{"compound": "CdAl4P4Te", "space_group": "R3m", "system": "-1% uniaxial strain along [11-20]", "method": "SevenNet-0 (machine-learned potential)", "ΔE vs. the undeformed cell [meV per atom]": 0.537, "stress along the uniaxial loading direction (positive for tension) [GPa]": -0.737}
{"compound": "Cu2NiSnS4", "space_group": "I-4", "method": "PBEsol", "theoretical band-gap energy [eV]": 0.00, "lab value": "Cu2NiSnS4 (phase not stated): optical gap 1.35 eV (direct, Cu-rich and Ni-poor film, Tauc plot)"}
{"compound": "SnGeSi6", "space_group": "Cm", "method": "HSE06", "formation enthalpy [eV per atom]": 0.07}
{"compound": "TiSi2C3", "space_group": "Pmm2", "method": "HLE17", "me* [mₑ]": 0.72}
{"compound": "In2Al2NP3", "space_group": "Amm2", "system": "(001) in-plane biaxial strain of -3%", "method": "r²SCAN", "remark": "without LO-TO splitting", "highest-frequency Γ mode without LO–TO splitting [1/cm]": 600}
{"compound": "Ag3Zn", "space_group": "Pm-3m", "method": "LDA (VWN)", "N(E) within ~0.2 eV of EF [states/eV per atom]": 0.274, "Fermi-surface average of vF [10⁵ m/s]": 11.63}
{"compound": "PdNO2F6", "space_group": "Cmmm", "system": "pressure: 1.5 GPa", "method": "HSE06+D3(BJ)", "remark": "without LO-TO splitting", "highest-frequency Γ mode without LO–TO splitting [1/cm]": 2519}
{"compound": "HgGeF6", "space_group": "R-3", "method": "PBEsol", "bulk modulus [GPa]": 22}
{"compound": "SrNiAgZn2", "space_group": "Cmcm", "method": "r²SCAN", "formation enthalpy [eV per atom]": -0.16}
{"compound": "CsCuSe", "space_group": "Cmcm", "method": "MS-PBEl", "me* [mₑ]": 0.54}
{"compound": "Ir2In2B", "space_group": "Immm", "system": "pressure: 3 GPa", "method": "HSE06", "N(E) within ~0.2 eV of EF [states/eV per atom]": 0.265}
{"compound": "LaAgZn2Al", "space_group": "Imm2", "method": "PBEsol", "bulk modulus [GPa]": 81}